First-principles data

Si(100)-p(2×2) + 10.2 Cl/nm², adsorbed on the bare buckled-dimer surface, removal of one surface atom as SiCl4(g), A = 1.18 nm² per surface cell by rev-vdW-DF2//r2SCAN+rVV10 (remark: not checked against measurements; a rebuilt layer, which a real surface needn't reach; an upper bound) → lowest-energy removal cost among the sites examined, any ligands taken off the surface 0.92 eV
initially unpassivated aluminum (111) surface with bromine adsorbed to an areal density of 10.9 atoms/nm², removal of one surface atom as AlBr3(g), A = 0.83 nm² per surface cell by r2SCAN+rVV10 (remark: not checked against measurements; a rebuilt layer, which a real surface needn't reach; an upper bound) → lowest-energy removal cost among the sites examined, any ligands taken off the surface 0.92 eV
single-layer MoS2 sheet with 5.7 sulfur atoms removed per square nanometer and 2 O put in place of each, removal of one surface atom as MoO3(g), A = 1.40 nm² per surface cell by RPBE//r2SCAN+rVV10 (remark: not checked against measurements; a rebuilt layer, which a real surface needn't reach; an upper bound) → lowest-energy removal cost among the sites examined, any ligands taken off the surface 3.87 eV
initially bare Ir(111), after adsorbing 15.7 H per nm², removal of one surface atom as IrH(g), 0.76 nm² cell by r2SCAN+rVV10 (remark: not checked against measurements; an upper bound) → lowest-energy removal cost among the sites examined, any ligands taken off the surface 7.50 eV
amorphous HfO2, initial OH coverage 6.7 nm⁻², adsorbed HCl amount 3.3 nm⁻², removal of one surface atom as H2O(g), A = 1.20 nm² per surface cell by rev-vdW-DF2//r2SCAN+rVV10 (remark: not checked against measurements; a rebuilt layer, which a real surface needn't reach; an upper bound; one patch of a glass that a learned potential made) → lowest-energy removal cost among the sites examined, any ligands taken off the surface 0.88 eV
surface obtained from bare a-InGaZnO4 by exchanging 0.9 O per nm² for 2 F apiece, removal of one surface atom as ZnF2(g), A = 1.16 nm² per surface cell by rev-vdW-DF2//r2SCAN+rVV10 (remark: not checked against measurements; an upper bound; one patch of a glass that a learned potential made) → lowest-energy removal cost among the sites examined, any ligands taken off the surface 4.16 eV
NH2/NH3-terminated GaN(0001) (3:1, one ligand on every top Ga) after NH2-to-F exchange at 8.6 sites/nm², removal of one surface atom as GaF3(g), A = 1.05 nm² per surface cell by r2SCAN+rVV10 (remark: not checked against measurements; an upper bound; the polar slab has an unscreened field) → lowest-energy removal cost among the sites examined, any ligands taken off the surface 7.28 eV
surface obtained by adsorbing 5.1 HBr per nm² on the bare (111) face of bixbyite-structured In2O3, removal of one surface atom as H2O(g), A = 1.78 nm² per surface cell by HSE06//r2SCAN+rVV10 (remark: not checked against measurements; a rebuilt layer, which a real surface needn't reach; an upper bound) → lowest-energy removal cost among the sites examined, any ligands taken off the surface 0.73 eV
initially bare monoclinic ZrO2(-111), after replacing 6.8 O per nm² by 2 Cl each, removal of one surface atom as ZrCl4(g), 1.33 nm² cell by HSE06//r2SCAN+rVV10 (remark: not checked against measurements; a rebuilt layer, which a real surface needn't reach; an upper bound) → lowest-energy removal cost among the sites examined, any ligands taken off the surface 0.37 eV
initially unpassivated copper (110) surface with chlorine adsorbed to an areal density of 16.7 atoms/nm², removal of one surface atom as Cu(g), A = 0.72 nm² per surface cell by r2SCAN+rVV10 (remark: not checked against measurements; a rebuilt layer, which a real surface needn't reach; an upper bound) → lowest-energy removal cost among the sites examined, any ligands taken off the surface 4.06 eV
rearranged F-containing amorphous SiO2 after replacement of 4.1 O/nm² with 2 F each, removal of one surface atom as SiF4(g), A = 1.45 nm² per surface cell by HSE06//r2SCAN+rVV10 (remark: not checked against measurements; a rebuilt layer, which a real surface needn't reach; an upper bound; one patch of a glass that a learned potential made) → lowest-energy removal cost among the sites examined, any ligands taken off the surface 0.57 eV
Si0.5Ge0.5(100), with OH on each dimer's Si and H on its Ge, on alternate sides of the row, removal of one surface atom as GeH(g), 1.23 nm² cell by HSE06//r2SCAN+rVV10 (remark: not checked against measurements; an upper bound; its electronic state is in doubt; one random arrangement of the alloy) → lowest-energy removal cost among the sites examined, any ligands taken off the surface 5.70 eV
initially bare AlN(10-10), after adsorbing 4.3 HBr per nm², removal of one surface atom as AlBr3(g), 0.93 nm² cell by rev-vdW-DF2//r2SCAN+rVV10 (remark: not checked against measurements; an upper bound) → lowest-energy removal cost among the sites examined, any ligands taken off the surface 6.95 eV
NiAl(110) slab, initially bare, with O surface coverage of 1.1 atoms per square nanometre, removal of one surface atom as Ni(g), A = 0.92 nm² per surface cell by rev-vdW-DF2//r2SCAN+rVV10 (remark: not checked against measurements; an upper bound) → lowest-energy removal cost among the sites examined, any ligands taken off the surface 5.40 eV
initially bare wurtzite ZnO(10-10), after adsorbing 1.5 HCl per nm², removal of one surface atom as ZnCl2(g), 1.34 nm² cell by HSE06//r2SCAN+rVV10 (remark: not checked against measurements; an upper bound) → lowest-energy removal cost among the sites examined, any ligands taken off the surface 2.96 eV
initially clean α-MoO3(010) surface after adsorption of 7.0 HF molecules per nm², removal of one surface atom as H2O(g), A = 1.29 nm² per surface cell by rev-vdW-DF2//r2SCAN+rVV10 (remark: not checked against measurements; a rebuilt layer, which a real surface needn't reach; an upper bound; the slab may be too thin) → lowest-energy removal cost among the sites examined, any ligands taken off the surface 0.73 eV
initially unpassivated molybdenum (110) surface with sulfur adsorbed to an areal density of 7.2 atoms/nm², removal of one surface atom as Mo(g), A = 0.84 nm² per surface cell by rev-vdW-DF2//r2SCAN+rVV10 (remark: not checked against measurements; an upper bound) → lowest-energy removal cost among the sites examined, any ligands taken off the surface 7.81 eV
restructured a-Ta2O5 with OH groups after adsorption of 3.1 HF molecules per nm², removal of one surface atom as H2O(g), A = 1.27 nm² per surface cell by HSE06//r2SCAN+rVV10 (remark: not checked against measurements; an upper bound; one patch of a glass that a learned potential made) → lowest-energy removal cost among the sites examined, any ligands taken off the surface 0.85 eV
initially bare anatase TiO2(101), after adsorbing 5.2 HCl per nm², removal of one surface atom as H2O(g), 1.16 nm² cell by r2SCAN+rVV10 (remark: not checked against measurements; an upper bound) → lowest-energy removal cost among the sites examined, any ligands taken off the surface 1.64 eV
surface obtained by adsorbing 6.2 HCl per nm² on the bare (111) face of bixbyite-structured Y2O3, removal of one surface atom as YCl3(g), A = 1.94 nm² per surface cell by rev-vdW-DF2//r2SCAN+rVV10 (remark: not checked against measurements; a rebuilt layer, which a real surface needn't reach; an upper bound) → lowest-energy removal cost among the sites examined, any ligands taken off the surface 5.73 eV
initially unpassivated tungsten (110) surface with oxygen adsorbed to an areal density of 3.5 atoms/nm², removal of one surface atom as WO3(g), A = 0.85 nm² per surface cell by rev-vdW-DF2//r2SCAN+rVV10 (remark: not checked against measurements; an upper bound) → lowest-energy removal cost among the sites examined, any ligands taken off the surface 10.89 eV
fluorinated α-Al2O3(0001), with 15.3 bridging F per nm², after adsorbing 0.7 HF per nm², removal of one surface atom as AlF3(g), 1.37 nm² cell by HSE06//r2SCAN+rVV10 (remark: not checked against measurements; an upper bound) → lowest-energy removal cost among the sites examined, any ligands taken off the surface 2.98 eV
hydroxylated rutile SnO2(110), with 4.7 terminal OH and 4.7 bridging OH per nm², after adsorbing 6.2 HF per nm², removal of one surface atom as H2O(g), 1.29 nm² cell by RPBE//r2SCAN+rVV10 (remark: not checked against measurements; an upper bound; sensitive to the slab's thickness) → lowest-energy removal cost among the sites examined, any ligands taken off the surface 0.43 eV
HF adsorbed on clean Ge(100)-p(2×2) with tilted dimers, 3.1 molecules nm⁻², removal of one surface atom as GeF2(g), A = 1.28 nm² per surface cell by HSE06//r2SCAN+rVV10 (remark: not checked against measurements; an upper bound) → lowest-energy removal cost among the sites examined, any ligands taken off the surface 3.15 eV
RuAl(110) slab, initially bare, with H surface coverage of 4.0 atoms per square nanometre, removal of one surface atom as Ru(g), A = 1.00 nm² per surface cell by rev-vdW-DF2//r2SCAN+rVV10 (remark: not checked against measurements; an upper bound; r2SCAN+rVV10's magnetism here may be an artefact) → lowest-energy removal cost among the sites examined, any ligands taken off the surface 7.76 eV